First-principles data

According to PBEsol ΔSCF on r2SCAN+rVV10 geometries, a surface Ir atom (bonded to 9 Ir, and to O of the adsorbate; 1.2 Å below the adsorbate-free surface's top heavy atom) beside intact adsorbed tBuOH on p(2×2)-O/Ir(111) (0.25 ML, fcc hollow) (coverage 0.98 per nm²) (remark: its lab check passed, but had no case like this) has an Ir 4f7/2 binding energy (referenced to the Fermi level, calibrated to one measured line) of 60.44 eV and an Ir 4f7/2 core-level shift with respect to the substrate line of -0.36 eV.